Computed values

| crystal | space group | functional | result |
|---|---|---|---|
| Zn₄GeTe₅ | P3m1 | HSE | calculated lowest direct bandgap 1.88 eV |
| LiGeSeS | P1̄ | HSE | calculated lowest direct bandgap 2.36 eV; bandgap calculated with spin–orbit coupling (SOC) 2.35 eV |
| Mg₃AsI₃ | P3̄m1 | HSE | calculated lowest direct bandgap 3.04 eV |
| Ca4TiN4 | P-1 | HSE | calculated lowest direct bandgap 2.63 eV |